First-principles data

Task: estimate the DFT-r2SCAN result for lithium niobite (LiNbO2).
Answer: volumetric mass density 5.75 g/cc, E_compound − E_competing phases -116 meV atom⁻¹ and atomization energy per atom 6.03 eV/atom

Q: What does r²SCAN+rVV10 give for La2CdTe4 (Fd-3m, #227)?
A: The volumetric mass density is 5.47 g/cc, the E_compound − E_competing phases is 111 meV atom⁻¹ and the atomization energy per atom is 4.19 eV/atom.

Q: What does r²SCAN+U give for CsTl(SO4)2 (P-3, #147) (no spin)?
A: The volumetric mass density is 4.46 g/cc.

Task: estimate the DFT-r2SCAN result for V2W7N10 (P4/mbm, #127).
Answer: volumetric mass density 12.30 g/cc, atomization energy per atom 6.55 eV/atom and Fermi-level density of states 0.218 per eV per atom

Q: What does DFT-r2SCAN give for Ca2HfZrO6 (P21/c)?
A: The volumetric mass density is 5.79 g/cc, the E_compound − E_competing phases is 0 meV atom⁻¹ and the atomization energy per atom is 6.95 eV/atom.

Q: What does DFT-r2SCAN give for yttrium molybdate (Y2Mo3O12) (C2/c, #15)?
A: The volumetric mass density is 4.80 g/cc, the E_compound − E_competing phases is -16 meV atom⁻¹ and the atomization energy per atom is 6.21 eV/atom.
Measurements on Y2Mo3O12 (tetragonal, P-421m) find a density of 4.79 g/cm³.

Q: What does DFT-r2SCAN give for K6Ir2O9 (P21/c)?
A: The volumetric mass density is 4.24 g/cc, the E_compound − E_competing phases is 5 meV atom⁻¹ and the atomization energy per atom is 3.99 eV/atom.

Task: estimate the r²SCAN+rVV10 result for PbSn3Nb4O12F4 (P2/c, #13).
Answer: volumetric mass density 6.11 g/cc, E_compound − E_competing phases 12 meV atom⁻¹ and atomization energy per atom 5.86 eV/atom

Task: estimate the DFT-r2SCAN result for Sc2WC2Br (P63/mmc).
Answer: volumetric mass density 7.38 g/cc, atomization energy per atom 6.24 eV/atom and Fermi-level density of states 0.269 per eV per atom

Q: What does DFT-r2SCAN give for C14 CeOs2 (P63/mmc, #194)?
A: The volumetric mass density is 15.81 g/cc, the atomization energy per atom is 6.98 eV/atom and the Fermi-level density of states is 1.034 per eV per atom.

Task: estimate the DFT-r2SCAN result for Pb2Si15O32 (P1, #1).
Answer: volumetric mass density 2.92 g/cc, E_compound − E_competing phases 41 meV atom⁻¹ and atomization energy per atom 6.25 eV/atom

Task: estimate the DFT-r2SCAN result for RhIn2 (Cmcm).
Answer: volumetric mass density 9.06 g/cc, E_compound − E_competing phases 70 meV atom⁻¹, atomization energy per atom 3.78 eV/atom and Fermi-level density of states 0.32 per eV per atom